Simulation summary

Calculations on a single Hf atom adsorbed on Au(111) with r2SCAN+rVV10 (remark: this method missed its lab check on metal adatoms; one such structure, met by chance) yield an adsorption energy from the free atom, once it has entered or rearranged the surface of -6.896 eV. Calculations on an ordered monolayer of the thiol C12H10S (R-SH → RS* + ½ H2, R = biphenyl-4-yl) on bare (111)-oriented iridium surface (packing density 4.49 molecules/nm², 2 per supercell) with BEEF-vdW on rev-vdW-DF2 geometries (remark: not checked against measurements; a thicker slab probably binds a little more strongly) yield a reaction energy per molecule (from the uncoated surface and the gas, negative if favourable) of -1.31 eV. Calculations on SiCl$_4$ on Si-precovered (13.7 nm⁻²), Si-terminated NbSi$_2$(10-12) (1.53 nm² surface supercell) with r2SCAN+rVV10//rev-vdW-DF2 (remark: the same calculation in rev-vdW-DF2 missed its lab check on clean surfaces; the layer has a lower arrangement that the search missed) yield an adsorption energy (negative if bound) of -0.45 eV and a change in adsorption energy from the clean surface (positive if weaker) of -0.04 eV. With r2SCAN+rVV10, we obtain for a loss peak (mostly the O-H stretch of OH bonded to Si) in the infrared difference spectrum (after less before, reacting groups only, field normal to the surface, 20 cm-1 line width) of the step O-H* + SiMe3(NMe2) → O-SiMe3* + HNMe2 on Si(111), with one OH on each top Si atom (1.2 nm² cell) (remark: an idealized termination; the product may have lower forms) a harmonic wavenumber of 3773 cm-1. With HSE06 hybrid DFT, we obtain for the Cl interstitial in sphalerite (SZn) (most stable configuration on the diffusion path) (remark: a rival form or path lies close; not checked against measurements) a lowest principal value of the elastic dipole (positive if it expands the crystal) (charge +1, Fermi level at the valence band top) of 10.2 eV, a middle principal value of the elastic dipole (positive if it expands the crystal) (charge +1, Fermi level at the valence band top) of 13.0 eV and a highest principal value of the elastic dipole (positive if it expands the crystal) (charge +1, Fermi level at the valence band top) of 19.4 eV. Calculations on O-deficient site (V_O) with added S close to the a-HfO$_2$/a-In$_3$GaZn$_2$O$_8$ interface (distance from interface 1 into the amorphous HfO$_2$: 0.1 Å) with TASK (remark: one site in one model; a metastable level in HSE06; the glass itself may hold the carrier; the defect moves or rebonds away from this site; includes a wider rearrangement of the stack; the same calculation in HSE06 missed its lab check) yield a transition level above valence band of amorphous In3GaZn2O8 (+6/+5) of 1.32 eV. Calculations on parallel two-layer GaSe with the top layer sliding from BccB to CaaC over an AbbA bottom layer (under a normal load of 2 GPa, stacking sequence read from the bottom, uppercase = anion) with r2SCAN+rVV10 (remark: not checked against measurements) yield a 2D elastic constant C12 of one layer of 20.4 N/m. With RPBE ΔSCF on r2SCAN+rVV10 geometries, we obtain for a surface Ta atom (bonded to 5 N, and to N of the adsorbate; 0.5 Å below the adsorbate-free surface's top heavy atom; one of 3 alike) beside intact adsorbed Hf(NEtMe)4 on distorted cubic TaN(100) without adsorbates (at a coverage of 0.65/nm²) (remark: its lab check passed, but had no case like this; the thin slab distorts; the surface is metastable, as it has a lower form; the slab is probably too thin, so it may be 0.4 eV off) a core-level Ta 4f7/2 binding-energy shift (relative to the substrate's own line) of -0.10 eV.